crystal, space group, case, experimental value, functional, remark, result
Nb₃Ni₂Si, Imma, "(123)-oriented surface, spin polarisation off", -, r²SCAN, -, surface energy 2.51 J/m^2
TiTa₂Nb₂Ni₁₄Te, I4̄m2, -, -, r²SCAN, -, atomic volume 13.2 Å3/atom
ScHfSi₂, Amm2, -, -, r²SCAN, -, atomic volume 17.4 Å3/atom
Ni₇CuSi₁₆, Fm3̄m, -, -, r²SCAN, -, ΔEf -0.26 eV per atom
CsY₁₆Ni₁₄Bi₁₄Te₄, Pm, -, -, r2SCAN+rVV10, -, ΔEf -0.86 eV per atom
BaSr₃In₂O₆Cl₂, Cmm2, -, -, r2SCAN+rVV10, -, net magnetic moment μ 0.00 μB/atom
NaSn2As3, Cmc21, -, -, r2SCANh, -, net magnetic moment μ 0.00 μB/atom
Mn12Ge11O33(CO3), P1, -, -, HSE, the magnetic order is undecided, net magnetic moment μ 0.00 μB/atom
In₇Ga₅O₁₈, P6̄2m, -, -, r²SCAN, -, ΔEf -1.94 eV per atom
ZnS (zinc sulfide), P4₂/mnm, -, "ZnS (phase not stated): band gap = 3.68 eV (bulk, approximate value)", HSE, -, calculated VBM–CBM gap 3.52 eV
BaSc15S16, R-3m, no spin, -, r²SCAN, -, ρ_calc 3.75 g/cc; cohesive energy of the solid 5.54 eV per atom; D(EF) 0.525 per eV per atom
MgHf₃B₈, P6/mmm, -, -, r²SCAN, -, net magnetic moment μ 0.00 μB/atom
Ba₃Fe₂O₇, I4/mmm, -, -, r2SCAN+U, the magnetic order is undecided, net magnetic moment μ 0.67 μB/atom
Mg₂GaF₇, P4₂/mnm, -, -, r²SCAN, -, ΔEf -3.44 eV per atom
NiGaGe, R-3m, -, -, GGA-PBEsol, -, elastic shear modulus 39 GPa; modulus of elasticity in tension 107 GPa
RbCaAu₂As₂, P6̄m2, -, -, r²SCAN, -, ρ_calc 7.08 g/cc; energy relative to competing phases 29 meV per atom; cohesive energy of the solid 3.30 eV per atom; D(EF) 0.36 per eV per atom
YHf₂N₃, P3̄m1, (011̄2)-oriented surface, -, r²SCAN, -, electron work function 1.77 eV
Ba₂ZnUO₆, Fm3̄m, -, -, HSE, -, calculated minimum direct energy gap 3.73 eV; calculated E_gap with SO coupling 3.37 eV; ρ_calc 7.58 g/cc; energy relative to competing phases 39 meV per atom
Mo₃Ru, Pm3̄n, (111)-oriented surface, -, r²SCAN, -, electron work function 4.16 eV
LiCd₂AlTe₄, I4̄, -, -, r²SCAN, -, atomic volume 32.4 Å3/atom
KBa₆GdZr₂Ti₆O₂₄, Cm, -, -, HSE, -, calculated VBM–CBM gap 3.87 eV
Be₂SiO₄ (beryllium silicate), R3̄, (213̄1)-oriented surface, -, r²SCAN, -, surface energy 1.41 J/m^2
HfSeS, P3m1, substitutional chlorine impurity at the sulfur site (Cl_S), -, a hydrogen-like model (on r2SCAN+rVV10's band mass), a hydrogen-like estimate, "dopant donor level below the CBM 0.02 eV; trap depth of the deepest defect level, relative to the nearest band edge 0.02 eV"
LaYbYHfSe₆, R3, -, -, r²SCAN, -, ΔEf -1.98 eV per atom